trigonal Ta<sub>3</sub>Ti<sub>2</sub>WN<sub>6</sub> (space group P3) (+2.4% biaxial strain parallel to (0001)) was studied in LDA, where its volume per atom equals 11 A^3/atom.